{"compound": "Zr2VRh", "space_group": "P4/mmm", "method": "PET-OMat-S (machine-learned potential)", "remark": "without LO-TO splitting", "highest optical phonon frequency at Γ [cm⁻¹]": 215}
{"compound": "MgCd3Se4", "space_group": "Pmm2", "method": "r2SCAN", "static k value": 9}
{"compound": "TaRuNiCu", "space_group": "Pmmm", "system": "-1.6% (001) biaxial strain", "method": "PET-OMat-S (machine-learned potential)", "wavenumber of the lowest-lying optical phonon at the Brillouin zone centre (negative if imaginary) [cm⁻¹]": 134.3}
{"compound": "ZrIn6", "space_group": "Fm-3m", "method": "rMS-RPBEl", "heat of formation [eV per atom]": -0.1}
{"compound": "FePt2Sb", "space_group": "I4/mmm", "system": "in the unit cell of FeRh2Sb", "method": "r2SCAN", "remark": "without LO-TO splitting", "highest optical phonon frequency at Γ [cm⁻¹]": 226}
{"compound": "Sc2RuCo", "space_group": "Fm-3m", "method": "r2SCAN", "N(E) within ~0.2 eV of EF [states/eV per atom]": 0.515, "average electron speed at the Fermi level [10⁵ m/s]": 6.226, "VRH shear modulus G [GPa]": 67.81, "Hill-averaged Young's modulus [GPa]": 175.3, "elastic stiffness coefficient c11 [GPa]": 255.1, "elastic stiffness coefficient c12 [GPa]": 83.55}
{"compound": "CuBC4N4", "space_group": "P-43m", "method": "mTASK", "computed E_gap [eV]": 3.8}
{"compound": "LaYTl2S4", "space_group": "P2/m", "system": "+2.4% biaxial strain in (001), no Poisson relaxation", "method": "HSE06", "computed E_gap [eV]": 2.3}